At the DFT (r2SCAN) level, LuCoB2 (Pnma) shows a volume of 10.8 Å^3/atom.